DFT results

According to RPBE+D3, CaZn₂P₂ (space group P-3m1) (-3% uniaxial strain along [0001], other dimensions held) has a calculated band gap of 0.9 eV.

At the PBE0@PBE level, MgZnSSe (space group P3m1) (-1.5% biaxial strain in the (0001) plane, other dimensions held) shows a calculated band gap of 3.5 eV.